r²SCAN+rVV10, from the optical spectrum predicts that SrIn₂ in P6₃/mmc has a plasma energy of the free electrons of 1.70 eV.
r²SCAN, from the optical spectrum predicts that PdAlO₂ in R3̄m has a plasma energy of the free electrons of 4.05 eV.
r²SCAN, from the optical spectrum predicts that BaIrIn₂Pb₂ in Pmma has a plasma energy of the free electrons of 3.02 eV.
r²SCAN+rVV10, from the optical spectrum predicts that Hg₄ZrCl₅ in Cmmm (wavelength: 633, thickness: 10) has a plasma energy of the free electrons of 3.72 eV.
r²SCAN+rVV10, from the optical spectrum predicts that LiCuTe2 in Pmm2 has a plasma energy of the free electrons of 5.06 eV.
r²SCAN, from the optical spectrum predicts that LiGaAl in Cmcm has a plasma energy of the free electrons of 7.36 eV.
r²SCAN, from the optical spectrum gives Sr2Tl2N in Pmmn a plasma energy of the free electrons of 3.74 eV.
r²SCAN, from the optical spectrum predicts that BaAu2As2 in I4/mmm has a plasma energy of the free electrons of 3.16 eV.